Simulation summary

DFT-LDA predicts that a neutral vacancy on the vanadium sublattice in NbTaVC₃ (space group P3m1) (periodic cell with 24 atoms) has a mean radial displacement of the defect's first coordination shell (positive outward) of 0.045 Å and a maximum host-atom displacement of 0.099 Å. GGA-PBE gives a neutral C vacancy in HfNbCN (space group P3m1) (36-atom cell) a mean radial displacement of the defect's first coordination shell (positive outward) of 0.051 Å and a maximum host-atom displacement of 0.121 Å. r²SCAN gives a neutral vacancy on the Ta sublattice in NbTaTiC₃ (space group I4mm) (periodic cell with 30 atoms) a mean radial displacement of the defect's first coordination shell (positive outward) of 0.066 Å and a maximum host-atom displacement of 0.121 Å. r2SCAN+rVV10 predicts that a neutral vacancy on the Mo sublattice in 2H-MoTe₂ (periodic cell with 24 atoms) has a mean radial displacement of the defect's first coordination shell (positive outward) of -0.061 Å and a maximum host-atom displacement of 0.084 Å. r²SCAN gives a neutral vacancy on the Ge sublattice in ZnNi₂Ge (space group Fm3̄m) (periodic cell with 32 atoms) a mean radial displacement of the defect's first coordination shell (positive outward) of 0.057 Å and a maximum host-atom displacement of 0.098 Å. GGA-PBEsol gives a neutral vacancy on the Al sublattice in AlGa₂PAs₂ (space group I4̄m2) (periodic cell with 30 atoms) a mean radial displacement of the defect's first coordination shell (positive outward) of -0.326 Å and a maximum host-atom displacement of 0.338 Å. GGA-PBEsol gives a neutral vacancy on the O sublattice (next to 2 Si and 1 Zn) in ZnMgSi₂O₆ (space group R3) (periodic cell with 40 atoms) a mean radial displacement of the defect's first coordination shell (positive outward) of -0.199 Å and a maximum host-atom displacement of 0.703 Å. GGA-PBE predicts that a neutral vacancy on the Sn sublattice in SnGe₂Si₅ (space group R3m) (periodic cell with 32 atoms) has a mean radial displacement of the defect's first coordination shell (positive outward) of -0.526 Å and a maximum host-atom displacement of 0.705 Å. r²SCAN gives a neutral vacancy on the O sublattice (site 2 of 4) in Ti₂GeSiO₈ (space group C2) (periodic cell with 24 atoms) a mean radial displacement of the defect's first coordination shell (positive outward) of -0.309 Å and a maximum host-atom displacement of 0.566 Å. GGA-PBEsol predicts that a neutral vacancy on the As sublattice in In₂NAs (space group P4̄m2) (periodic cell with 32 atoms) has a mean radial displacement of the defect's first coordination shell (positive outward) of -0.313 Å and a maximum host-atom displacement of 0.492 Å. r²SCAN gives a neutral vacancy on the Ti sublattice (site 1 of 2) in Ti₄HfN₅ (space group R3̄m) (periodic cell with 40 atoms) a mean radial displacement of the defect's first coordination shell (positive outward) of 0.083 Å and a maximum host-atom displacement of 0.093 Å. GGA-PBEsol predicts that a neutral vacancy on the P sublattice (site 2 of 3) in Al₂Ga₄N₃P₃ (space group P3m1) (periodic cell with 36 atoms) has a mean radial displacement of the defect's first coordination shell (positive outward) of -0.429 Å and a maximum host-atom displacement of 0.543 Å. GGA-PBEsol predicts that a neutral vacancy on the Tl sublattice in InTlS₂-II (periodic cell with 28 atoms) has a mean radial displacement of the defect's first coordination shell (positive outward) of 0.011 Å and a maximum host-atom displacement of 0.090 Å. GGA-PBEsol gives a neutral Mn antisite on the Mg site in Mn₃MgTe₄ (space group P4̄m2) (periodic cell with 32 atoms) a mean radial displacement of the defect's first coordination shell (positive outward) of -0.092 Å and a maximum host-atom displacement of 0.095 Å. GGA-PBE gives a neutral vacancy on the Si sublattice (next to 5 Si and 5 W) in W₂NbSi₆ (space group C2/m) (periodic cell with 27 atoms) a mean radial displacement of the defect's first coordination shell (positive outward) of -0.022 Å and a maximum host-atom displacement of 0.123 Å. GGA-PBE gives a neutral Nb antisite on the Mo site in MoNb (space group Cmmm) (periodic cell with 32 atoms) a mean radial displacement of the defect's first coordination shell (positive outward) of 0.026 Å and a maximum host-atom displacement of 0.031 Å.